| Formula | Space group | Case | Theory | Remark | Result |
|---|---|---|---|---|---|
| trigonal Zn5MgTe6 | P3m1 | antimony substituting for tellurium (site 5 of 6), 1 in 18 | r²SCAN | doubtful | theoretical widest gap near the Fermi level 1.467 eV |
| orthorhombic ordered In0.6Ga0.4N | Imm2 | neutral gallium vacancy, 30-atom cell, from the pure elements | PBEsol | - | formation energy 7.58 eV |